PBEsol predicts that ordered CdGeS1.5Te0.5 (Pmmm, #47) has a density of states within about 0.2 eV of the Fermi energy of 0.122 states/eV per atom.

LDA predicts that AgCuTi2 (P4mm, #99) (+1.12% shear strain between [001] and [100]) has a density of states within about 0.2 eV of the Fermi energy of 0.561 states/eV per atom, a ⟨vF⟩ of 3.879 10⁵ m/s, an elastic strain energy of 0.570 meV per atom and a shear stress τ of 1.092 GPa.

AM05 predicts that simple cubic tin has a density of states within about 0.2 eV of the Fermi energy of 0.602 states/eV per atom and a ⟨vF⟩ of 13.06 10⁵ m/s.

PBEsol gives BiPd (Fm-3m, #225) a density of states within about 0.2 eV of the Fermi energy of 0.506 states/eV per atom and a ⟨vF⟩ of 10.67 10⁵ m/s.

PBEsol predicts that L12 NbRh3 (at 7.5 GPa) has a density of states within about 0.2 eV of the Fermi energy of 0.526 states/eV per atom, a ⟨vF⟩ of 5.508 10⁵ m/s, a VRH shear modulus G of 180.5 GPa, a VRH-averaged elastic modulus E of 455.3 GPa, an elastic constant C11 of 494.3 GPa and an elastic constant C12 of 229.5 GPa.

r2SCAN gives rammelsbergite (NiAs2) (Pnnm) a density of states within about 0.2 eV of the Fermi energy of 0.363 states/eV per atom.

BLYP predicts that Ag3Zn (Pm-3m) (remark: doubtful) has a density of states within about 0.2 eV of the Fermi energy of 0.305 states/eV per atom.

r2SCAN predicts that NbTa3Si4 (Pmm2) has a density of states within about 0.2 eV of the Fermi energy of 0.336 states/eV per atom.

MS2 predicts that CoIr2NiSi4 (Pm) has a density of states within about 0.2 eV of the Fermi energy of 0.288 states/eV per atom.

LDA predicts that NiS3Sb (C2/m, #12) (at 1.5 GPa) has a density of states within about 0.2 eV of the Fermi energy of 0.483 states/eV per atom.

PBE predicts that Hf4ZrC5 (R-3m) has a density of states within about 0.2 eV of the Fermi energy of 0.142 states/eV per atom.

PBEsol predicts that HfN3NbTi (I4mm, #107) (+3% biaxial strain in the (110) plane, other dimensions held) has a density of states within about 0.2 eV of the Fermi energy of 0.357 states/eV per atom and a mean in-plane stress σ∥ (positive = tensile) of 18.01 GPa.

r2SCAN+rVV10 predicts that LiFeH4 (Cmmm) has a density of states within about 0.2 eV of the Fermi energy of 0.104 states/eV per atom, a spin polarisation of the electronic states near the Fermi level of -47.12 % and a largest atomic spin magnetic moment of 2.012 μ_B.

PBE gives Co3Mo4 (R3, #146) (at 10 GPa) (remark: doubtful) a density of states within about 0.2 eV of the Fermi energy of 1.295 states/eV per atom and a spin polarisation of the electronic states near the Fermi level of -2.61 %.

PBEsol predicts that a 2D form of indium(III) antimonide (remark: doubtful) has a density of states within about 0.2 eV of the Fermi energy of 0.485 states/eV per atom.

PBEsol predicts that BiGaZr2 (Amm2, #38) (+4.5% shear strain between [001] and [010]) has a density of states within about 0.2 eV of the Fermi energy of 0.365 states/eV per atom, a ⟨vF⟩ of 3.587 10⁵ m/s, an elastic strain energy of 4.120 meV per atom and a shear stress τ of 1.386 GPa.

PBE predicts that Cu2TaTi (Fm-3m, #225) has a density of states within about 0.2 eV of the Fermi energy of 1.161 states/eV per atom, a ⟨vF⟩ of 1.998 10⁵ m/s, a VRH shear modulus G of 29.54 GPa, a VRH-averaged elastic modulus E of 83.42 GPa, an elastic constant C11 of 171.6 GPa and an elastic constant C12 of 151.3 GPa.

MS2 gives Ga2Ge2Te5 (P-3m1, #164) a density of states within about 0.2 eV of the Fermi energy of 0.351 states/eV per atom.

PBEsol gives a 2D form of MoO6Re a density of states within about 0.2 eV of the Fermi energy of 0.211 states/eV per atom.

rev-vdW-DF2 predicts that FeInSeTe (P3m1, #156) has a density of states within about 0.2 eV of the Fermi energy of 0.756 states/eV per atom, a spin polarisation of the electronic states near the Fermi level of -48.90 % and a largest atomic spin magnetic moment of 2.384 μ_B.

PW91 gives copper indium oxide (P3m1, #156) a density of states within about 0.2 eV of the Fermi energy of 0.405 states/eV per atom and a ⟨vF⟩ of 1.941 10⁵ m/s.

PBE gives Ta2Co (I4/mcm) a density of states within about 0.2 eV of the Fermi energy of 0.834 states/eV per atom.

LDA gives CCr2Fe2 (P4/mmm, #123) (-1% uniaxial strain along [001]) (remark: doubtful: the average over energy may be far from the value at the Fermi level itself, and can even change the other way) a density of states within about 0.2 eV of the Fermi energy of 0.903 states/eV per atom.

LDA predicts that CoSe4V (Cmmm, #65) (on the lattice of CoVS4) has a density of states within about 0.2 eV of the Fermi energy of 0.575 states/eV per atom.

r2SCAN predicts that HfNbO6Pb2 (P4/mmm, #123) has a density of states within about 0.2 eV of the Fermi energy of 0.370 states/eV per atom.

PBE predicts that GeSbCl (P3m1) has a density of states within about 0.2 eV of the Fermi energy of 0.305 states/eV per atom and a ⟨vF⟩ of 4.219 10⁵ m/s.

LDA predicts that V2N (I41/amd) has a density of states within about 0.2 eV of the Fermi energy of 0.864 states/eV per atom.

PBEsol predicts that S5TaV (Amm2, #38) has a density of states within about 0.2 eV of the Fermi energy of 0.611 states/eV per atom, a spin polarisation of the electronic states near the Fermi level of 29.91 % and a largest atomic spin magnetic moment of 0.920 μ_B.

r2SCAN gives Heusler Co2FeGe (Fm-3m) (remark: doubtful) a density of states within about 0.2 eV of the Fermi energy of 0.154 states/eV per atom and a spin polarisation of the electronic states near the Fermi level of 93.32 %.

PBEsol gives AuHgP2Pb (Cm, #8) a density of states within about 0.2 eV of the Fermi energy of 0.343 states/eV per atom.

LDA gives ScTaH2 (Pmmm) a density of states within about 0.2 eV of the Fermi energy of 0.412 states/eV per atom.

PBE+D3 gives Ag2InMg (Fm-3m, #225) (-4.5% uniaxial strain along [111], other dimensions held) (remark: doubtful: the k-mesh, or the interpolation on it, may be too coarse) a density of states within about 0.2 eV of the Fermi energy of 0.202 states/eV per atom and a ⟨vF⟩ of 14.15 10⁵ m/s.